Ge [Fd-3m, No. 227], ordered alloy with Si substituting for 1 of 16 Ge atoms, cell formula Ge15Si, SG R3m, charge 0
functional: RPBE
average lattice constant a (per host unit cell): 5.795 Å

wurtzite GaN [P63mc], Li on Ga's site next to interstitial F, net spin 1 μB at charge 0 and 0 μB at charge -1
functional: HSE06 + one-dimensional multiphonon theory
remark: the same atoms are lower as another defect; such values missed their lab check badly, and real capture can be far faster
direct MPE electron capture cross section at 300 K (initial charge 0): 3.3e-22 cm²
direct MPE electron capture cross section at 150 K (initial charge 0): 3.8e-23 cm²
direct MPE electron capture cross section at 450 K (initial charge 0): 2.9e-21 cm²
electron trapping coefficient at 300 K via direct multiphonon emission, trap charge state 0 prior to capture: 8.6e-15 cm³/s
Eσ for electron capture near 300 K, initial charge state q = 0: 0.12 eV

a shorted capacitor of polar (Pca21) ZrO2 (001) between Mo(110) electrodes, 8 cation planes thick, bcc Mo strained to fit the film, abrupt single-domain model, polarization counted from cubic fluorite, with 1/2 O removed for each outermost cation at its top interface, polarized away from the top interface
functional: r2SCAN+rVV10
remark: the same calculation in HSE06 missed its lab check
Φn (P pointing away from the interface): 1.34 eV
electron barrier height for polarization directed toward the interface: 1.41 eV
p-type Schottky barrier with polarisation pointing away from the interface: 3.07 eV
φBp at the interface where P points from the film into the electrode: 3.01 eV

single Ru adatom on Cu(1 ML, pseudomorphic)/Co(0001)
functional: transition-state theory on r2SCAN+rVV10 with RPBE's prefactor
remark: not checked against measurements; the added element's arrangement is assumed; only a scale, as the barrier is under 3 kT
hopping rate per path in the easiest direction at 25 °C: 5.1e+11 s⁻¹
hopping rate per path in the easiest direction at 100 °C: 6.3e+11 s⁻¹
hopping rate per path in the easiest direction at 250 °C: 8e+11 s⁻¹

the aqueous cleavage of the Si-O bond of Si(OH)3-OSi(OH)2F (a cluster model of SiO2) by water (helped by H3PO4), 3 further explicit waters, etchant at 1 mol/L, associative path
functional: B3LYP-D4/C-PCM
remark: this method missed its lab check
free energy rise between the two structures that determine the ωB97M-V barrier (25 °C): 66.8 kJ mol⁻¹

interfacial P at coincident Cu(001)/TiN(001), A = 0.83 nm² per solute, coincidence lattice of 13:9 surface meshes, azimuthal rotation 33.7°, TiN strained by 1.5% and 1.5%
functional: GGA-PBEsol
remark: the same calculation in r2SCAN missed its lab check; an idealized interface, with no sites tried inside the TiN
Rice-Wang change in work of separation per solute atom, solute on the TiN fracture surface (negative if embrittling): 0.94 eV

the product complex of the gas-phase abstraction WH2Cp2 + O → WHCp2 + OH, triplet
functional: ωB97X-D3(BJ)
ΔS with respect to the free reactants at 298 K and 1 bar: -90.1 J/(mol K)
r_W–O (extra reactant–reactant bond): 1.97 Å
W-O Mayer bond order (extra bond between the reactants): 1.12
Σq_Hirshfeld (atoms of reactant 1): 0.37 e
Nα − Nβ on the first reactant fragment: 1.88

amorphous In-Ga-Zn-O (In:Ga:Zn = 1:2:1), O atom (bonded to 3 In and 1 Zn; 3.93 Å from the defect) at an O vacancy with one H 2.3 Å away (charge -1; as H on metal; the missing O was bonded to 1 In, 2 Ga and 1 Zn; the metals nearest to the vacant site are Ga at 1.6 Å, In at 1.7 Å, Ga at 2.5 Å, Zn at 2.6 Å and In at 3.7 Å)
functional: HSE06 on r2SCAN geometries
remark: such values missed their lab check; a learned potential made the glass; metals trap two of the electrons, and in HSE06 such forms are almost never as stable as charge +1
¹⁷O C_Q: -2.40 MHz

cubic GaAs [F-43m, No. 216], Zn_Ga at the Ga core of the perfect 60° dislocation, Burgers vector 1/2⟨110⟩, line along ⟨110⟩, glide plane (111), core structure: glide set, with a 5/7 ring and a single period, one defect per 16.0 Å of line
functional: r2SCAN meta-GGA
remark: this method missed its lab check in Si; includes the potential of a charged line, which depends on the cell
defect–dislocation binding energy at EF = EV + 0.16 eV, positive for attraction: 0.32 eV
defect–dislocation binding energy at EF = EV + 0.72 eV, positive for attraction: 0.32 eV

pristine Mo(110), band of the C-H stretch of CH3 bonded to Al and Mo (the higher in wavenumber of 2 such; one mode per cell) at the reacting site after the step AlHMe2 → AlMe2* + H*, simulation cell of 1.1 nm²
functional: rev-vdW-DF2
remark: not checked against measurements; the product may have lower forms
infrared intensity I⊥ (per cell, field perpendicular to the surface plane): 2.0 km/mol

amorphous gallium zinc oxide with an atomic Ga:Zn ratio of 2:1, 13 O atoms (those within 4 Å of the defect) at an O vacancy holding one H (charge +1; as H on metal; the missing O was bonded to 3 Ga; nearest metals Ga at 1.7 Å, Ga at 2.1 Å, Ga at 3.0 Å, Ga at 3.0 Å and Zn at 3.1 Å)
functional: r2SCAN meta-GGA
remark: not checked against measurements; a learned potential made the glass; without the cell's charged background, about 0.2 eV higher per unit of positive charge
average O 1s XPS binding-energy shift (initial-state approximation, referenced to the same atoms without the defect): -0.01 eV

alpha-Al2O3 [R-3c], Li on Al's site, net spin 1 μB at charge -1 and 0 μB at charge -2
functional: r2SCAN meta-GGA
remark: less sure for a partly filled level; from an extrapolated curve; such values missed their lab check
Franck–Condon relaxation energy in charge state -1 after a vertical transition from charge state -2: 0.56 eV
mean number of phonons emitted (Huang–Rhys factor) on relaxing in charge state -1 from the charge -2 geometry: 6.2

amorphous indium zinc oxide with an atomic In:Zn ratio of 1:2, O atom (bonded to 1 In and 3 Zn; 2.49 Å from the defect) at interstitial H (charge -1; as a hydroxyl; nearest metals Zn at 2.4 Å, Zn at 2.4 Å, Zn at 2.4 Å, Zn at 2.4 Å and In at 2.5 Å)
functional: r2SCAN meta-GGA
remark: such values missed their lab check; a learned potential made the glass; it may ionize in a larger cell; metals trap two of the electrons, and in HSE06 such forms are almost never as stable as charge +1
¹⁷O C_Q: -2.05 MHz
quadrupolar asymmetry parameter ηQ: 0.77

fluorinated monoclinic ZrO2(-111) surface at a F coverage of 18.0 nm⁻², reaction Zr* + 4 F* + Si(CH3)3(OCH3)(g) → Zr vacancy + ZrF3(OCH3)(g) + SiF(CH3)3(g) at a top Zr atom (originally bonded to 6 F; already out on the surface, 6.4 Å from its lattice site), with surface reconstruction, 1.33 nm² surface cell
functional: RPBE//r2SCAN+rVV10
remark: r2SCAN+rVV10 missed its lab check on which materials etch; the surface has many rebuilt forms, and lower ones may exist; the surface is metastable, as it has a lower form
net reaction energy per atom removed: 0.70 eV

wurtzite ZnS with 33.3% Cd on the cation sublattice, fully relaxed Zn32Cd16S48 supercell, one special quasi-random structure
functional: HSE06 hybrid DFT
remark: this method missed its lab check
calculated band-gap energy (counting any defect levels): 2.83 eV

HI adsorbed on Rh(111) precovered with 1.9 (EtCp) per nm², 1.57 nm² cell
functional: r2SCAN+rVV10//rev-vdW-DF2
remark: the same calculation in rev-vdW-DF2 missed its lab check on clean surfaces; the slab's lower magnetic state isn't used
Ead (negative = bound): -0.65 eV